Computed values

When trisilylamine adsorbed on bare rutile SnO2(110) (coverage 0.78 per nm², intact) is calculated with r2SCAN+rVV10 (remark: at best metastable, as a reacted form is lower in r2SCAN+rVV10), the length of the shortest adsorbate-to-surface N-Sn bond is 2.27 angstrom, the length of the shortest adsorbate-to-surface Si-O bond is 1.74 angstrom, the largest change in d(Si–N) from the free to the adsorbed molecule is 0.212 angstrom and the largest change in d(Si–H) from the free to the adsorbed molecule is 0.044 angstrom.